1. the first transition state in the aqueous cleavage of the Si-Si bond of Si(OH)3-SiH2PH2 (a cluster model of phosphorus-doped silicon) by HF, 3 further explicit waters, etchant at 1 mol/L, associative path; at this point: Si-F forms: B3LYP-D4/C-PCM length of the Si–Si bond to the leaving group 2.332 Å, imaginary frequency magnitude 150 1/cm, length of the partially formed Si-F bond 2.207 Å, ∠(incoming group···central atom–leaving group) 77 degrees
2. third transition state in the aqueous cleavage of the Si-Si bond of SiF-Si at a corner of a ten-atom cage cut from silicon and capped with H, as on a (111) face (a cluster model of silicon) by HF2⁻ with NH4⁺, 3 further explicit waters, etchant at 1 mol/L, its parts already together, associative path; at this point: 2 H transfers: B3LYP-D4/C-PCM length of the Si–Si bond to the leaving group 3.841 Å, imaginary frequency magnitude 1054 1/cm